DFT results

A sheet of BiSF (Pnma) (3 layers) was studied in r2SCAN+D3(BJ), where its reciprocal of the direction-averaged inverse hole effective mass equals 5.494 m0.
CoFe4NiPd2 (P4mm) was studied in EAM (force field) (remark: doubtful: it relaxed to a cell whose proportions differ from the given one's by over 8%), where its VRH shear modulus G equals 44.17 GPa, its Young's modulus (Voigt–Reuss–Hill average) equals 121.5 GPa, its C11 equals 210.1 GPa, its C12 equals 119.7 GPa, its C13 equals 157.3 GPa and its C33 equals 169.5 GPa.
Ag at the Na position in Hf2N3Na (P-3m1) (1 in 4) was studied in r2SCAN, where its lattice constant a equals 3.245 Å, its c lattice constant equals 8.305 Å, its average distance from the dopant site to its 6 nearest neighbors equals 2.595 Å and its change in cell volume per atom equals 0.288 %.
Within r2SCAN+D3(BJ), HfTaSe2Te2 (Cm) is found to have a heat of formation of -0.92 eV/atom.
Within MACE-MPA-0 (machine-learned potential), Co3Pt (I4/mmm) is found to have a VRH shear modulus G of 114.4 GPa, a Young's modulus (Voigt–Reuss–Hill average) of 292.7 GPa, a C11 of 328.5 GPa, a C12 of 169.4 GPa, a C13 of 164.9 GPa and a C33 of 336.4 GPa.
A thin film exposing the (001) face of InMg3Pd (about 9 Å thick (on the ordered crystal's own axes), with Tl for the outermost In) was studied in PBEsol (remark: doubtful), where its density of electronic states g(E) within roughly 0.2 eV on either side of the Fermi level equals 0.539 states/eV per atom.
Within r2SCAN, a neutral Si antisite on the Pt site (next to 4 Si) in Pt7Sc3Si4 (P-1) (28-atom cell) is found to have a density of electronic states g(E) within roughly 0.4 eV on either side of the Fermi level of 0.417 states/eV per atom.
Within r2SCAN, S substituting for I (site 2 of 2) in K2NaYI6 (R3) (1 in 18) is found to have a total spin moment per cell of 1 Bohr magnetons and a highest spin moment of any atom of 0.635 Bohr magnetons.
Within HSE06, 2H-AlAuO2 is found to have a calculated E_gap of 1.79 eV.
Within r2SCAN+rVV10, a neutral Nb-on-Mo antisite (next to 8 Mo) in NbMo8 (I4/mmm) (27-atom cell) is found to have a density of electronic states g(E) within roughly 0.4 eV on either side of the Fermi level of 0.556 states/eV per atom.
Ga substituting for Se in EuSeO3Cl (Pnma) (1 in 4) was studied in PBEsol, where its substitution energy E_sub equals 0.21 eV.
I at the S position (4-fold site) in S4V3 (P63/m) (1 in 16) was studied in LDA (remark: doubtful: it includes the strain energy of another functional's geometry), where its substitution energy E_sub equals 1.38 eV.